Simulation summary

[DFT (r2SCAN)] Ga₅Rh₄Tc in C2/m: formation energy per atom = -0.63 eV/atom
[DFT (r2SCAN)] Na2Mn5F12 in P1: formation energy per atom = -2.87 eV/atom
[r2SCAN+rVV10] Ba6Hf5S16 in I4/mmm: formation energy per atom = -2.17 eV/atom
[DFT (r2SCAN)] SnCaP₂ in I4̄2d: formation energy per atom = -0.60 eV/atom
[DFT (r2SCAN)] Eu₅SiO₄Cl₆ in C2/c: formation energy per atom = -2.98 eV/atom
[DFT (PBE)] Ba2BiAs2 in Fmmm: formation energy per atom = -0.80 eV/atom
[r2SCAN+rVV10] cesium hydroxide in Pnma: formation energy per atom = -1.47 eV/atom; vs expt.: CsOH (Cmcm): formation enthalpy -417.73 kJ/mol (298 K)
[DFT (r2SCAN)] Fe₈LaBa in P3̄m1: formation energy per atom = 0.07 eV/atom
[r2SCAN+U] ThCo₂BaO₆ in P2₁/m: formation energy per atom = -2.46 eV/atom
[DFT (r2SCAN)] TlSrPbTaO6 in R3: formation energy per atom = -2.16 eV/atom
[DFT (r2SCAN)] NiReHfLu in F4̄3m: formation energy per atom = -0.25 eV/atom
[r2SCAN+U] manganese(III) fluoride in P6/m: formation energy per atom = -2.76 eV/atom; vs expt.: MnF3 (C2/c): formation enthalpy -1071.1 kJ/mol (298 K)
[r2SCAN+U] MoMnCa₂O₆ in P1̄: formation energy per atom = -2.63 eV/atom
[DFT (r2SCAN)] PdRh₃Fe₄ in Im3̄m: formation energy per atom = -0.17 eV/atom
[DFT (r2SCAN)] TiScO₃ in R3c: formation energy per atom = -3.46 eV/atom
[DFT (r2SCAN)] Ni₂LaCaC₄ in Amm2: formation energy per atom = -0.30 eV/atom
[r2SCAN+U] spinel cobalt orthosilicate: formation energy per atom = -2.05 eV/atom; vs expt.: Co2SiO4 (Pnma): formation enthalpy -336.2 kcal/mol (298 K)
[r2SCAN+rVV10] Cs₂I₃ in P4/mmm: formation energy per atom = -1.42 eV/atom
[DFT (r2SCAN)] Li4CrN3 in C2/m: formation energy per atom = -0.69 eV/atom
[DFT (r2SCAN)] Al₃CaGeS₅ in P3̄m1: formation energy per atom = -1.26 eV/atom
[DFT (r2SCAN)] WHfF₃ in Pmmm: formation energy per atom = -1.70 eV/atom
[DFT (PBE)] chromium(II,III) fluoride in Cmmm: formation energy per atom = -2.45 eV/atom
[DFT (PBE)] D019 Co3Pt in P63/mmc: formation energy per atom = -0.09 eV/atom
[r2SCAN+U] VP₂SO₄ in P4/n: formation energy per atom = -1.11 eV/atom
[DFT (r2SCAN)] V₃SiB₄ in R3̄m: formation energy per atom = -0.64 eV/atom
[r2SCAN+rVV10] Ni₂Te in P3̄m1: formation energy per atom = -0.12 eV/atom
[optB86b-vdW] Ti₂Pa in R3̄m: formation energy per atom = 0.17 eV/atom
[r2SCAN+rVV10] VRb₃Se₄ in Pnma: formation energy per atom = -1.27 eV/atom
[DFT (PBE)] KBOC in R3m: formation energy per atom = -2.38 eV/atom
[r2SCAN+rVV10] CrRb₂Br₄ in P2₁/c: formation energy per atom = -1.55 eV/atom
[DFT (r2SCAN)] Na₄Cs₂Te₃ in I4/mmm: formation energy per atom = -1.20 eV/atom
[DFT (r2SCAN)] In₂BaSe₄ in I422: formation energy per atom = -1.24 eV/atom